a-InZnO (In:Zn = 1:5), O atom (bonded to 4 Zn; 3.27 Å from the defect) at interstitial H (charge -1; as a hydroxyl; nearest metals Zn at 2.4 Å, Zn at 2.5 Å, Zn at 2.7 Å, Zn at 2.8 Å and In at 2.8 Å) / HSE06 on r2SCAN geometries (remark: such values missed their lab check; a learned potential made the glass; it may ionize in a larger cell; metals trap two of the electrons, and in HSE06 such forms are almost never as stable as charge +1; includes a lasting rearrangement of the glass) / ¹⁷O NMR quadrupolar coupling parameter C_Q 2.66 MHz
amorphous In-Zn oxide (In:Zn = 1:1), O atom (bonded to 2 In and 1 Zn at 1.87 to 2.28 Å), defect-free, quenched sample 6 / LAK on r2SCAN geometries (remark: such values missed their lab check; a learned potential made the glass) / ¹⁷O NMR quadrupolar coupling parameter C_Q 3.99 MHz